reaction Ir(cod)(Cp)* → Ir(Cp)* + cod* on Ir(211) precovered with 7.7 CO per nm², 1.82 nm² cell, cod: 1,5-cyclooctadiene by harmonic transition-state theory on rev-vdW-DF2 (remark: this method missed its lab check on clean surfaces' barriers; the barrier may be too high, as the path starts above the reactants' lowest state; no saddle was found on the path; may be too fast, as any rise to the separated fragments isn't counted) => log10 of the forward rate constant in s⁻¹ at 200 °C -49.3, log10 of the forward rate constant in s⁻¹ at 300 °C -38.2, log10 of the forward rate constant in s⁻¹ at 400 °C -30.4, log10(s<sub>r</sub>) at 300 °C, with s<sub>r</sub> the reactive sticking coefficient without blocking by the layer -42.4
amorphous Hf<sub>2</sub>Si<sub>2</sub>O<sub>5</sub>N<sub>2</sub> network, one N2 molecule, at one cell's bottleneck, in a ring of 2 Hf, 4 Si, 2 N and 4 O atoms, centred 1.79 Å from the nearest atom of the undisturbed glass, closest contact N to O 2.28 Å by r²SCAN on r²SCAN+rVV10 geometries (remark: not checked against measurements; a learned potential made the glass; for the intact gas, which may also react with the glass) => gas permeation barrier, taken as the maximum insertion energy along the easiest path through the glass with respect to the free gas 3.00 eV, migration energy E<sub>m</sub> (deepest site to the peak of the lowest-barrier path across the glass) 2.66 eV
surface reaction NH<sub>3</sub>* → NH<sub>2</sub>* + H* on the (0001) face of ruthenium at an initial methylcyclopentadienyl (MeCp) coverage of 1.9 nm⁻², periodic surface cell of 1.59 square nanometres by harmonic transition-state theory on optB88-vdW//rev-vdW-DF2 (remark: the same calculation in rev-vdW-DF2 missed its lab check on clean surfaces' barriers; any barrier to entering the layer is left out) => log10(s<sub>r</sub>) at 300 °C, with s<sub>r</sub> the reactive sticking coefficient without blocking by the layer -3.5
amorphous ZrO<sub>2</sub> network, reaction Zr-O + CH3OH → Zr-OCH3 + H-O of one molecule with one Zr-O bond, attack on the Zr of an ZrO7 unit at one 2.01 Å bond chosen for a low saddle point, leaving O shared by 2 Zr with a bridging angle of 150° by PBE0-D3(BJ) on r²SCAN+rVV10 geometries (remark: a learned potential made the glass; the molecule falls apart with no barrier) => computed band gap E<sub>g</sub> of the simulation cell (Γ point, product) 5.95 eV
zircon-type hafnium orthosilicate, phosphorus substitutional on silicon paired with a titanium substitutional on hafnium, charge 0, spin 1/2, about C2v symmetry, nucleus: Ti with 8 O at 2.08 to 2.63 Å, part of the defect and with the most spin by DD-PBE0 on HSE06 geometries (remark: not checked against measurements) => ⁴⁷Ti quadrupolar coupling constant -44.9 MHz
single Al adatom on the Rh(110) surface by DFT (PBEsol) => d<sub>min</sub>(adatom–Rh) at the lowest-energy adsorption site 2.43 angstrom, adatom height at the lowest-energy site, relative to the outermost atom of the clean surface 1.14 angstrom, QTAIM (Bader) charge at the minimum-energy site 1.32 e, unsigned Hirshfeld spin moment of the adatom in its ground-state adsorption site 0.00 μB
a-InGaZnO (In:Ga:Zn = 1:1:2), O atom (bonded to 1 In and 2 Ga at 1.88 to 2.16 Å), no defects, quench #8 by LAK on r²SCAN geometries (remark: such values missed their lab check; a learned potential made the glass) => C_Q(¹⁷O) 6.07 MHz
a-InGaZnO (In:Ga:Zn = 2:1:3), O atom (bonded to 1 In, 1 Ga and 2 Zn; 2.88 Å from the defect) at an O vacancy holding one H (charge -1; as H on metal; the missing O was bonded to 2 In and 1 Ga; nearest metals In at 1.9 Å, Ga at 1.9 Å, In at 2.4 Å, Zn at 2.6 Å and Zn at 3.3 Å) by DFT (r2SCAN) (remark: such values missed their lab check; a learned potential made the glass; it may ionize in a larger cell; metals trap two of the electrons, and in HSE06 such forms are almost never as stable as charge +1; the sign means little, as η is near 1) => C_Q(¹⁷O) -2.52 MHz, quadrupolar asymmetry parameter η<sub>Q</sub> 0.90
4H-silicon carbide in P6<sub>3</sub>mc, beryllium substitutional on silicon paired with a titanium substitutional on silicon, 4H polytype, charge -1, spin 1/2, on the hexagonal site of Si and the quasi-cubic site of Si, about C1 symmetry, nucleus: Ti with 4 C at 1.95 to 2.06 Å, part of the defect, 4.42 Å from the atom with the most spin by PBEsol on HSE06 geometries (remark: not checked against measurements) => ⁴⁷Ti quadrupolar coupling constant 22.3 MHz
gaseous Ru(NH2), name: amidoruthenium by binary-encounter-Bethe (BEB) theory on G0W0 levels//ωB97X-D3(BJ) (remark: not checked against measurements) => total cross section for ionization by electron impact at 8 eV 0.287 Å², total cross section for ionization by electron impact at 10 eV 1.39 Å², total cross section for ionization by electron impact at 12 eV 2.65 Å², total cross section for ionization by electron impact at 15 eV 4.39 Å², total cross section for ionization by electron impact at 20 eV 6.74 Å², total cross section for ionization by electron impact at 30 eV 9.45 Å²
germanium (Ge) in P6<sub>3</sub>/mmc, hexagonal-diamond structure, in tension along [10-10], other stresses relaxed by DFT (r2SCAN) (remark: not checked against measurements) => engineering tensile strain at peak stress 22.5 %
W(110) (clean), band of the Mo-Cl stretch of Cl bonded to Mo (one mode per cell) at the reacting site after the step MoO2Cl2 → MoO2Cl* + Cl*, slab model with a cell area of 1.1 nm² by DFT (PBEsol) (remark: not checked against measurements; the product may have lower forms) => IR band intensity per simulation cell (electric field along the surface normal) 34 km/mol
disilicon dinitride oxide (Si<sub>2</sub>N<sub>2</sub>O), Si primary knock-on atom (PKA), in sinoite (c < b < a), an atom bonded to 3 N and 1 O in a 200-atom cell at 0 K, recoiling along [-1 0.3 -0.33], 23° off-bond, 0.6 Å from the O atom 1.5 Å ahead by r²SCAN molecular dynamics => peak displacement of the struck atom (35.7 eV recoil) 3.46 angstrom
zinc-blende SiGe, phosphorus substitutional on silicon paired with the germanium vacancy, ordered alloy, total magnetic moment 0 μB for q = -1 and 1 μB for q = -2 by DFT (r2SCAN) (remark: the same atoms are lower as another defect; one charge would lose its carrier to a band; such values missed their lab check) => emission FWHM at 0 K for hole capture in charge state -2 0.10 eV
carbon (C) in Fd-3m, substitutional boron impurity paired with a substitutional boron impurity, charge -1, spin 1/2, about D3d symmetry, nucleus: C with 4 C at 1.54 Å, 4.95 Å from the atom with the most spin, mean of 6 alike by PBEsol on HSE06 geometries => isotropic ¹³C hyperfine coupling constant 1.60 MHz, axial component b of the carbon-13 hyperfine tensor (A∥ = a + 2b) 0.64 MHz, ∫(ρ↑ − ρ↓) dV over the atom's Voronoi cell 0.004 electrons
amorphous InGaZnO<sub>4</sub> with 6.9 OH groups/nm², surface Ga atom (bonded to 3 O, and to N of the adsorbate; 1.3 Å below the adsorbate-free surface's top heavy atom) beside the adsorbed product of the step O-Sn(iPr)(NMe2)2* + H2O → O-Sn(iPr)(NMe2)(OH)* + HNMe2 (earlier: Sn(iPr)(NMe2)3 binds at O-H and loses NMe2 as HNMe2), adsorbed at a surface density of 0.86 × 10¹⁴ per cm² by PBEsol ΔSCF on r²SCAN+rVV10 geometries (remark: its lab check passed, but had no case like this; one small patch, and a learned potential made the glass; the surface is metastable, as it has a lower form; its calibration, in a metal, may not carry over; the product may have lower forms) => Ga 2p3/2 core-level binding energy (CLBE, from the surface's pre-adsorption vacuum level, aligned to one measured peak) 1121.91 eV
HfCp(NMe2)3 adsorbed on Si(111), with one Cl on each top Si atom, intact molecule, surface coverage 0.87 nm^-2 by r²SCAN+rVV10 (remark: the gap nearly closes, so it's sensitive to the cell and method) => adsorbate charge state from Bader charge analysis (net charge, electron gain negative) 0.04 e, vacuum-level change caused by the adsorbate -0.11 eV
Ge<sub>4</sub>Se<sub>3</sub>S in P-1, erbium substitutional on germanium, ordered alloy, Wyckoff position 2i with 1 S and 2 Se neighbors at an average distance of 2.53 Å by hybrid DFT (HSE06) => nearest-neighbour distance d<sub>NN</sub> of Er (neighbour: S), charge +1 2.73 angstrom, Δr(Er) from the lattice site, q = +1 0.45 angstrom
activated complex in the gas-phase protolytic reaction between SiClI<sub>3</sub> and HI that yields SiI<sub>4</sub> and HCl, singlet reaction channel by ωB97X-D3(BJ) => length of the forming H–Cl bond 1.42 angstrom, Mayer bond order of the incipient H···Cl bond 0.64
bare CoSi2(111), ending in a Si-Co-Si trilayer, ordered monolayer of the phosphonic acid C4H11O3P (R-PO(OH)2 → RPO3H* + ½ H2, R = butyl), areal density 4.1 nm⁻², 2-molecule supercell by r²SCAN+rVV10 on rev-vdW-DF2 geometries (remark: not checked against measurements; a packing that reacted further is lower, so the layer may not last) => SAM formation energy per molecule vs the unfunctionalized surface and gas-phase precursor (negative if exothermic) -2.52 eV
HZO (HfZrO<sub>4</sub>) in Pc, strontium substitutional on hafnium paired with hydrogen in an interstitial position, polar orthorhombic phase, Hf and Zr in alternate (001) planes, charge 0, spin 1/2, about C1 symmetry, nucleus: O with 2 Hf at 2.04 to 2.14 Å and 1 Zr at 2.17 Å, 4.56 Å from the atom with the most spin by PBEsol on HSE06 geometries (remark: this charge is never the stable one) => a<sub>iso</sub>(¹⁷O) -2.47 MHz, A<sub>dip</sub>(¹⁷O) (A∥ = A<sub>iso</sub> + 2A_dip) -6.01 MHz, ¹⁷O nuclear quadrupole coupling e²Qq/h 1.08 MHz, ∫(ρ↑ − ρ↓) dV over the atom's Voronoi cell 0.038 electrons
a-InZnO (In:Zn = 2:1), O atom (bonded to 4 In; to 4 In and 1 Zn without the defect; 3.13 Å from the defect) at interstitial H (charge -1; as H on metal; nearest metals In at 1.8 Å, Zn at 2.2 Å, Zn at 2.5 Å, In at 2.7 Å and In at 3.0 Å) by LAK on r²SCAN geometries (remark: such values missed their lab check; a learned potential made the glass; usually not the lowest form at this charge; includes a lasting rearrangement of the glass; the sign means little, as η is near 1) => C_Q(¹⁷O) 1.55 MHz
NiSi in Pnma, free-standing 1.11 nm thick (001) film, 16 atomic layers, both faces Si-terminated and cut 0.59 Å above the next Ni layer, with 5.9 F atoms/nm² adsorbed in an ordered layer on the top face, 300 K, current along [100] by DFT (r2SCAN) (remark: not checked against measurements) => width-normalized ballistic conductance at ΔE<sub>F</sub> = -0.2 eV 5.45 G₀/nm, width-normalized ballistic conductance at ΔE<sub>F</sub> = -0.1 eV 6.07 G₀/nm, width-normalized ballistic conductance at ΔE<sub>F</sub> = +0.1 eV 6.80 G₀/nm, width-normalized ballistic conductance at ΔE<sub>F</sub> = +0.2 eV 6.60 G₀/nm
indium gallium arsenide InGaAs<sub>2</sub>, As primary knock-on atom (PKA), CuAu-ordered zinc blende, struck atom bonded to 2 Ga and 2 In, 144-atom supercell at 0 K, kick along [-1 0.89 0.53], 12° off the nearest bond, aimed 0.5 Å wide of the Ga atom 2.4 Å ahead, single trajectory following a 10.9 eV recoil by RPBE on r²SCAN geometries (remark: not checked against measurements) => E<sub>stored</sub> (relaxed defect configuration) 3.89 eV